With PET-OMat-S (machine-learned potential), we obtain for CrFeNb<sub>2</sub>Ru<sub>2</sub> (space group C2/m, No. 12) an incompressibility of 201 GPa.